Computed values

crystal & system & method & smallest bond length between H of the adsorbate and Mo of the surface [angstrom] \\
\hline
H* on Mo(110) with 1.1 pre-adsorbed C₆H₆* per nm² & 1.75 nm² of surface per periodic cell & rev-vdW-DF2 & 1.94 \\